Simulation summary

We ran hybrid DFT (HSE06) on ordered AgAlS1.5Te0.5 (C2, #5) (uniaxial strain ε = -0.8% along [001]) and found that its unit-cell parameter a is 12.09 Å, its unit-cell edge length b is 5.832 Å, its c-axis lattice parameter is 5.980 Å, its crystal density is 4.370 g/cm^3, its mean NN distance is 2.381 Å and its minimum first-shell coordination distance d_min of Al is 2.265 Å.
We ran r2SCAN+rVV10 on AlBN2 (C2/m, #12) and found that its unit-cell parameter a is 13.40 Å, its unit-cell edge length b is 2.745 Å, its c-axis lattice parameter is 4.985 Å, its crystal density is 2.504 g/cm^3, its mean NN distance is 1.531 Å and its angle β between the conventional lattice vectors a and c is 107.9 deg.
We ran DFT (PBEsol) on Y3GeN (Pm-3m, #221) and found that its unit-cell parameter a is 4.659 Å, its crystal density is 5.802 g/cm^3 and its mean NN distance is 2.522 Å.
When TiNb2Ru4Al (R-3m, #166) is calculated with DFT (r2SCAN), the unit-cell parameter a is 4.368 Å, the c-axis lattice parameter is 21.53 Å, the crystal density is 9.314 g/cm^3, the mean NN distance is 2.669 Å, the minimum first-shell coordination distance d_min of Al is 2.678 Å and the d_max from Al to its first coordination shell is 2.691 Å.